Calculated properties

With GGA-PBEsol, we obtain for BaHSeI [P63mc] a formation enthalpy of -1.26 eV per atom.

Calculations on Sr2PdGa3 [#69] with rMS-RPBEl (remark: doubtful: it includes the strain energy of another functional's geometry) yield a formation enthalpy of -0.53 eV per atom.

Calculations on Cr2TaNb2N5 [P1] with GGA-PBEsol yield a formation enthalpy of -0.89 eV per atom.

With PET-OMat-S (machine-learned potential), we obtain for Mg3BN3 [P4/mmm] a formation enthalpy of -0.87 eV per atom.

With MS2, we obtain for TaPt [Pm-3m] a formation enthalpy of -0.29 eV per atom.

Calculations on HfTi5C4 [#156] with r²SCAN yield a formation enthalpy of -0.84 eV per atom.

Calculations on K2ScAlF4Cl4 [#139] with DFT-LDA (remark: doubtful: it includes the strain energy of another functional's geometry) yield a formation enthalpy of -3.08 eV per atom.

With GGA-PBEsol, we obtain for NaGaPH [#186] a formation enthalpy of -0.36 eV per atom.